Simulation summary

C54 TiSi2(001)/bcc Ta(110) coincidence interface with Ru at a substitutional Ti site, substituting for Ti 3.4 Å from the interface plane, one solute atom per 1.18 nm², matched at 6:15 surface cells, rotated by 10.7°, Ta strained by 1.6% and 0.2%, with a the shortest axis and c the longest / r²SCAN (remark: not checked against measurements; an idealized interface, with no sites tried inside the Ta) / ΔE_seg from a substitutional site in bulk TiSi2 (negative = attractive) -0.46 eV
substitutional Sn on Ti sites at the (113) twin boundary of C54-TiSi2, substituting for Ti 3.5 Å from the boundary plane, one solute atom per 0.72 nm², with a the shortest axis and c the longest / r²SCAN (remark: not checked against measurements) / ΔE_seg from a substitutional site in bulk TiSi2 (negative = attractive) -0.18 eV